r2SCAN+U+rVV10 predicts that CrF₅(010) surface (Pbcm) (a half layer of F termination above F) has a Δz of surface F (positive away from the slab center) of -0.22 Å.

r2SCAN+U predicts that V₂FeO₄(101) surface (I4₁/a) (a half layer of V termination above Fe) has a Δz of surface V (positive away from the slab center) of -0.04 Å.

r2SCAN+rVV10 predicts that the (011) surface of CoBi3 (P21/c) (ending in Bi over Bi and Bi) has a Δz of surface Bi (positive away from the slab center) of -0.02 Å.

r2SCAN meta-GGA predicts that the (102) surface of SrPO3F (P21/c) (ending in F (out of SrPO2F) over SrPO2 (out of SrPO2F) and O) has a Δz of surface F (positive away from the slab center) of -0.10 Å.

r2SCAN meta-GGA gives Ta₂Zn₃O₈(001) surface (C2/c) (a half layer of Zn termination above 2 O) a Δz of surface Zn (positive away from the slab center) of -0.57 Å.

r2SCAN meta-GGA gives PtCo₄(121) surface (I4/m) (PtCo4 termination above PtCo4) a Δz of surface Co (positive away from the slab center) of -0.09 Å and a Δz of surface Pt (positive away from the slab center) of 0.06 Å.

r2SCAN meta-GGA predicts that Ag₅Cu(103) surface (P4/mmm) (Ag5Cu termination above Ag5Cu) has a Δz of surface Ag (positive away from the slab center) of 0.00 Å and a Δz of surface Cu (positive away from the slab center) of -0.19 Å.

r2SCAN meta-GGA gives CaGe(001) surface (Cmcm) (a half layer of CaGe termination above CaGe) a Δz of surface Ca (positive away from the slab center) of 0.00 Å and a Δz of surface Ge (positive away from the slab center) of -0.01 Å.

r2SCAN+rVV10 predicts that the (01-4) surface of NbSbF10 (P-1) (ending in 4 F (out of 7 F) over 3 F (out of 7 F) and Nb2Sb2F6) has a Δz of surface F (positive away from the slab center) of 0.00 Å.

r2SCAN+rVV10 gives C₂H₃ClCuN(001) surface (Pnma) (2 H termination above C) a Δz of surface H (positive away from the slab center) of -0.01 Å.

r2SCAN meta-GGA predicts that LiHF₂(112̄0) surface (R3̄m) (LiHF₂ termination above LiHF₂) has a Δz of surface Li (positive away from the slab center) of -0.22 Å, a Δz of surface H (positive away from the slab center) of 0.01 Å and a Δz of surface F (positive away from the slab center) of -0.01 Å.

r2SCAN meta-GGA predicts that α′-CoFe(110) surface (CoFe termination above CoFe) has a Δz of surface Fe (positive away from the slab center) of 0.00 Å and a Δz of surface Co (positive away from the slab center) of -0.10 Å.

r2SCAN+U gives kagome-staircase V₂Ni₃O₈(110) surface (O termination above a half layer of O and NiVO) a Δz of surface O (positive away from the slab center) of 0.10 Å.

r2SCAN meta-GGA predicts that Co₂Sc₃Ge₃(010) surface (Cmcm) (2 Sc termination above 2 Ge) has a Δz of surface Sc (positive away from the slab center) of -0.17 Å.

r2SCAN meta-GGA gives MgCuBiS₃(100) surface (P2₁/m) (S termination above Mg) a Δz of surface S (positive away from the slab center) of 0.11 Å.

r2SCAN meta-GGA predicts that MoDyB₄(211) surface (Pbam) (MoDyB4 termination above MoDyB4) has a Δz of surface Dy (positive away from the slab center) of 0.00 Å.

r2SCAN+U predicts that HfMnO₃(101̄4) surface (R3̄) (O termination above 2 O) has a Δz of surface O (positive away from the slab center) of -0.07 Å.

r2SCAN meta-GGA predicts that Al₂NiGd(010) surface (Cmcm) (Gd termination above 2 Al) has a Δz of surface Gd (positive away from the slab center) of -0.18 Å.

r2SCAN+rVV10 gives Ruddlesden-Popper Zr₂Ba₃S₇(001) surface (I4/mmm) (S termination above Ba) a Δz of surface S (positive away from the slab center) of 0.01 Å.

r2SCAN+rVV10 predicts that the (10-10) surface of Sr3Se2S (P-3m1) (ending in Sr (out of SrSe) over Se (out of SrSe) and SrS) has a Δz of surface Sr (positive away from the slab center) of -0.52 Å.

r2SCAN meta-GGA predicts that the (101) surface of Tb5S7 (C2/m) (ending in S over S, S and Tb) has a Δz of surface S (positive away from the slab center) of -0.26 Å.

r2SCAN meta-GGA predicts that FeTaP(001) surface (Pnma) (Fe termination above P) has a Δz of surface Fe (positive away from the slab center) of -0.23 Å.

r2SCAN meta-GGA gives Rh₂TbB₂C(112) surface (I4/mmm) (B termination above TbRh₂C) a Δz of surface B (positive away from the slab center) of -0.38 Å.

r2SCAN meta-GGA gives RuLaBa₂O₆(001) surface (C2/m) (a half layer of La termination above O) a Δz of surface La (positive away from the slab center) of -0.21 Å.